crystal & functional & remark & result \\
\hline
In0.1875Al0.125Ga0.6875As/In0.1875Al0.5Ga0.3125As0.3125P0.6875 on GaAs(001) & HSE06 + spin-orbit coupling & - & conduction band step from the first layer to the second layer 0.160 eV; valence band step from the second layer to the first layer 0.556 eV; calculated energy gap of the first layer 1.23 eV; calculated energy gap of the second layer 1.95 eV \\
PaAs(100) contact on AlNbO4(001) & r2SCAN+rVV10 with HSE06 band edges & this method failed a lab check: a barrier's change between two metals on one substrate & Schottky barrier Φn 0.366 eV; Schottky barrier Φp 4.75 eV \\
film of KLaO2(0001) on MoSe2(0001) & r2SCAN+rVV10 with HSE06 band edges & - & valence band step from the substrate to the film 0.366 eV; conduction band step from the substrate to the film 4.09 eV \\
Be/Ga2AsSb(001) interface & r2SCAN with HSE06 band edges & this method failed a lab check: a barrier's change between two contacts on one III–V crystal; this method failed a lab check: a barrier's change between two nitrides or other such compounds on Si or Ge & Schottky barrier Φn 0.0393 eV; Schottky barrier Φp 0.372 eV \\
K(110) on TiSi2(021) [Cmcm] & r2SCAN+rVV10 & - & work of separation W_sep 1.10 J m⁻²; minimum distance across the interface d_min 3.28 Å; contact potential difference (CPD) -2.48 eV \\
film of ZrSe3(001) on CaZrO3(010) & r2SCAN+rVV10 with HSE06 band edges & - & valence band step from the substrate to the film 1.03 eV; conduction band step from the substrate to the film -3.66 eV \\
Zn(0001) on Na2Se(111), coincidence cell 2 & r2SCAN+rVV10 & this method failed a lab check: work of separation & work of separation W_sep 0.414 J m⁻² \\
YPtSb(110) on GaAs(110) & r2SCAN+rVV10 & - & work of separation W_sep 1.19 J m⁻²; minimum distance across the interface d_min 2.48 Å; potential step due to the interface dipole -0.666 eV \\